DFT (r2SCAN) gives AuPd$_{8}$Ti$_{2}$ (C2/m, no. 12) an ε′(633 nm) of -0.92 and an ε$_{2}$ at 633 nm of 31.